| crystal | case | method | result |
|---|---|---|---|
| isolated He⁰–Sn⁰ atom pair | lowest electronic state found, positive if the Sn end is positive | scalar-relativistic r²SCAN | dipole moment (2.4 Å apart) -0.37 D; dipole moment (2.6 Å apart) -0.25 D |
| isolated Cs⁰–Bi⁰ atom pair | lowest electronic state found, positive if the Bi end is positive | scalar-relativistic r²SCAN | dipole moment (1.5 Å apart) -4.97 D; dipole moment (1.6 Å apart) -5.19 D; dipole moment (1.8 Å apart) -5.51 D; dipole moment (2 Å apart) -5.81 D; dipole moment (2.2 Å apart) -6.21 D; dipole moment (2.4 Å apart) -6.74 D |
| gaseous CH3CH2SSiH2CH2SiH2CH3 | - | ωB97X-D3(BJ) | dipole moment 1.50 D |
| gaseous Mo(CO)5(SMe2) | - | PBE0-D3(BJ) | dipole moment 5.46 D; HOMO energy -6.35 eV; calculated HOMO-LUMO gap 4.61 eV; zero-point energy 313.6 kJ/mol; standard entropy at 298 K 562 J/(mol K); harmonic wavenumber of the strongest infrared band 2056 cm-1 |
| gaseous CF3 | - | PBE0-D3(BJ) | dipole moment 0.27 D; HOMO energy -7.96 eV; calculated HOMO-LUMO gap 5.58 eV; zero-point energy 32.3 kJ/mol; standard entropy at 298 K 264 J/(mol K); harmonic wavenumber of the strongest infrared band 1281 cm-1 |
| isolated S⁰–Cr⁰ atom pair | lowest electronic state found, positive if the Cr end is positive | scalar-relativistic r²SCAN | dipole moment (1.1 Å apart) -0.23 D; dipole moment (1.2 Å apart) 0.59 D; dipole moment (1.3 Å apart) 0.68 D; dipole moment (1.4 Å apart) 1.66 D; dipole moment (1.5 Å apart) 2.15 D; dipole moment (1.6 Å apart) 2.66 D |
| gaseous Hf(C12H20N)(C7H7) (C12H20N has SMILES CC(C)(C)c1ccc(C(C)(C)C)[n-]1, C7H7 has SMILES C1=CC=C[CH-]C=C1) | from the crystal with space group P21/c, 4 formula units per primitive cell, hypothetical packing copied from the Zr analogue | rev-vdW-DF2 | dipole moment 2.44 D; mean Hf-N bond length 2.342 Å; mean Hf-C bond length 2.369 Å |
| gaseous PtH(CH3)2(cod)(OH) | cod: 1,5-cyclooctadiene | ωB97X-D3(BJ) | dipole moment 3.84 D |
| isolated Si⁰–Lu⁰ atom pair | lowest electronic state found, positive if the Lu end is positive | scalar-relativistic r²SCAN | dipole moment (0.6 Å apart) 3.42 D; dipole moment (0.7 Å apart) 3.60 D; dipole moment (0.8 Å apart) 3.47 D; dipole moment (0.9 Å apart) 3.75 D; dipole moment (1 Å apart) 3.94 D; dipole moment (1.1 Å apart) 1.82 D |
| gaseous MoH | name: molybdenum monohydride | ωB97M-V without VV10//ωB97X-D3(BJ) | dipole moment 2.98 D |
| isolated Ti⁰–Cu⁰ atom pair | lowest electronic state found, positive if the Cu end is positive | scalar-relativistic r²SCAN | dipole moment (0.2 Å apart) 1.51 D; dipole moment (0.25 Å apart) -1.09 D; dipole moment (0.3 Å apart) -1.18 D; dipole moment (0.35 Å apart) -1.24 D; dipole moment (0.4 Å apart) -2.59 D; dipole moment (0.45 Å apart) -2.30 D |
| an isolated pair of neutral F and Sn atoms | lowest electronic state found, positive if the Sn end is positive | scalar-relativistic r²SCAN | dipole moment (1.1 Å apart) -3.05 D; dipole moment (1.2 Å apart) -2.24 D; dipole moment (1.3 Å apart) -1.58 D; dipole moment (1.4 Å apart) -0.97 D; dipole moment (1.5 Å apart) -0.35 D; dipole moment (1.6 Å apart) 0.27 D |